Calculated properties

Q: What does r2SCAN+rVV10 with HSE06 band edges give for the niobium arsenide (001)/Rb₂CaH₄(001) contact (remark: this method failed a lab check: a barrier's change between two metals on one substrate)?
A: The electron barrier is 3.28 eV and the hole barrier is 1.15 eV.

Q: What does r2SCAN with HSE06 band edges give for Cd₂SeTe(001) with a Ti₃Ir overlayer (remark: this method failed its lab check)?
A: The electron barrier is -0.04 eV.

Task: estimate the r2SCAN+rVV10 with HSE06 band edges result for the PtAl(110)/iridium triantimonide (110) contact (remark: this method failed a lab check: a barrier's change between two metals on one substrate).
Answer: electron barrier 0.87 eV and hole barrier -0.17 eV

Task: estimate the r2SCAN+rVV10 with HSE06 band edges result for Im-3m Nb(110) on Pm-3m TlCl(110) (remark: this method failed a lab check: a barrier's change between two metals on one substrate).
Answer: electron barrier 0.33 eV

Q: What does r2SCAN+rVV10 with HSE06 band edges give for 1L bismuth oxychloride on an antimony(0001) electrode (remark: this method failed a lab check: a barrier's change between two contacts, against spectra)?
A: The electron barrier is -0.119 eV.